According to r2SCAN+rVV10, (001)-oriented polar orthorhombic Hf0.5Zr0.5O2 (space group Pca2_1) between short-circuited (110)-oriented chromium electrodes (8 cation planes thick, ordered alloy, bcc Cr strained to fit the film, abrupt single-domain model, polarization counted from cubic fluorite, at the interface that the polarization points toward) (remark: not checked against measurements; the electrode is strained by up to 5.4%) has an areal density of contacts from the film's O to the electrode's Cr of 11.4 per nm², a shortest length of contacts from the film's O to the electrode's Cr of 1.94 Å, a mean length of contacts from the film's O to the electrode's Cr of 2.02 Å, an areal density of contacts from the film's Zr to the electrode's Cr of 20.2 per nm², a shortest length of contacts from the film's Zr to the electrode's Cr of 2.69 Å and a mean length of contacts from the film's Zr to the electrode's Cr of 3.16 Å.